Calculated properties

r2SCAN run on MAX-phase GaMo2C, uniaxially strained by +2% along [1-100] finished: electronic density of states near the Fermi level (within about 0.2 eV) = 0.546 states/eV per atom, strain energy per atom = 3.299 meV atom⁻¹, uniaxial tensile stress (negative in compression) = 3.964 GPa
PBEsol run on tetragonal VP (space group I4_1md), with the lattice vectors of WP finished: electronic density of states near the Fermi level (within about 0.2 eV) = 0.338 states/eV per atom, mean carrier speed at the Fermi energy = 2.160 10⁵ m/s
PBEsol run on tetragonal In5IrZr (space group P4/mmm) finished: electronic density of states near the Fermi level (within about 0.2 eV) = 0.449 states/eV per atom, polycrystalline shear modulus in the Voigt-Reuss-Hill approximation = 38.76 GPa, VRH-averaged elastic modulus E = 102.8 GPa, C11 = 164.6 GPa, C12 = 53.48 GPa, C13 = 76.18 GPa
PBEsol run on Sn2Se (space group P63/mmc) finished: electronic density of states near the Fermi level (within about 0.2 eV) = 0.414 states/eV per atom
WC run on tetragonal Cu3HgPd2 (space group P4/mmm) finished: electronic density of states near the Fermi level (within about 0.2 eV) = 0.292 states/eV per atom
LAK run on tetragonal AlZrC (space group P4/nmm) finished: electronic density of states near the Fermi level (within about 0.2 eV) = 0.304 states/eV per atom
LDA run on ZrNi2Sn (space group P63/mmc) finished: electronic density of states near the Fermi level (within about 0.2 eV) = 0.683 states/eV per atom
rev-vdW-DF2 run on rhombohedral Ni3RuLu2 (space group R-3m), (10-10)-plane biaxial strain: -2.4% finished: electronic density of states near the Fermi level (within about 0.2 eV) = 0.925 states/eV per atom
AM05 run on tetragonal Si4CGe3 (space group P-4m2) finished: electronic density of states near the Fermi level (within about 0.2 eV) = 0.092 states/eV per atom
r2SCAN run on rhombohedral Si4GeSn3 (space group R3m), (0001)-plane biaxial strain: +1% finished: electronic density of states near the Fermi level (within about 0.2 eV) = 0.144 states/eV per atom, strain energy per atom = 2.083 meV atom⁻¹, ⟨σ_∥⟩ (tension positive) = 1.212 GPa
LDA run on tetragonal LiPt2Ru (space group P4/mmm), with the lattice vectors of RuPt2Au finished: electronic density of states near the Fermi level (within about 0.2 eV) = 0.916 states/eV per atom, mean carrier speed at the Fermi energy = 3.951 10⁵ m/s
MS1 run on orthorhombic CuSr2O3 (space group Immm) finished: electronic density of states near the Fermi level (within about 0.2 eV) = 0.115 states/eV per atom